Computed values

HSE06 ΔSCF on r2SCAN+rVV10 geometries run on fluorinated (-111) face of monoclinic-phase HfO2 carrying 18.3 fluorine atoms per square nanometer, surface Hf atom (bonded to 4 F and 4 O; 2.2 Å below the adsorbate-free surface's top heavy atom) beside intact adsorbed XeF2, coverage 0.76 per nm² (remark: its lab check passed, but had no case like this; the surface is metastable, as it has a lower form; its calibration, in a metal, may not carry over; a bond of the surface opens; less sure for a transition metal in a compound) finished: Hf 4f7/2 binding energy (referenced to the vacuum level of the adsorbate-free surface, calibrated to one measured line) = 24.90 eV